First-principles data

Ag<sub>5</sub>Sb (space group No. 189) / r²SCAN / N(E<sub>F</sub>): 0.32 per eV per atom